## ScGaCu2O4 (P-3m1), 1 + 1 superlattice
r²SCAN results
lattice thermal conductivity across the c axis at 300 K: 14.54 W/(m K)